Calculated properties

Si dangling bond (backed by two O and one Si) with added S near the interface of SiO2 on Si(001) (model 2), 0.9 Å into the a-SiO₂ from interface 1
functional: hybrid DFT (HSE06)
remark: one site in one model; shallow levels aren't counted; a lower structure may be missing; the passivant also bonds to other atoms; includes a wider rearrangement of the stack; its rebonding leaves an atom further out short of a bond
energetically favored charge state with E_F at the VBM of silicon: 0.00 e
stable charge q with the Fermi energy at the bottom of the Si conduction band: -1 e

O-vacancy center plus extra F in the near-interface region of the HfO₂/Si(001) structure, 1.1 Å into amorphous HfO₂ from interface 1, the upper Si(001) face against HfO₂
functional: TASK
remark: one site in one model; shallow levels aren't counted; includes a wider rearrangement of the stack
energetically favored charge state with E_F at the VBM of silicon: 1 e
stable charge q with the Fermi energy at the bottom of the Si conduction band: -1 e

silicon monovacancy near the interface of Si₄O₅N₂ with the (001) face of silicon, d_int = 1.0 Å (in Si, from interface #1)
functional: HISS
remark: one site in one model; shallow levels aren't counted
energetically favored charge state with E_F at the VBM of silicon: 1 e
stable charge q with the Fermi energy at the bottom of the Si conduction band: 0.00 e